8-formula-unit anatase TiO2 cell containing 2 Er_Ti and 1 oxygen vacancy (V_O), lowest arrangement found, stress-free, space group P1, the ideal anatase cell's axes a ≤ b; PBEsol (remark: the same calculation in r2SCAN+rVV10 missed its lab check; the anatase cell is probably only metastable); soft-mode frequency along the c axis: 85 cm⁻¹; soft-mode fraction of the ionic dielectric constant along a: 0.07; soft-mode share of the b-axis lattice permittivity: 0.18; relative weight of the soft mode in the phonon part of the permittivity (E ∥ c): 0.10